Ge3Te2Se in P3m1 | r2SCANh | magnetization M: 0.00 μ_B/atom
wurtzite BeO in P63mc | r²SCAN | magnetization M: 0.00 μ_B/atom